Computed values

1. tetragonal IrRu2Sc3 in P4/mmm, tetragonal: r²SCAN (remark: metallic, and in good metals electrons carry most of the heat) electronic thermal conductivity from the Wiedemann–Franz law at 300 K 140 W/m·K, B/G 2.33, P-wave velocity V_P 5.31 km s⁻¹, shear wave velocity 2.78 km s⁻¹, mean sound speed 3.11 km s⁻¹, θ_Debye 364 K, amorphous limit of the lattice thermal conductivity 0.94 W/m·K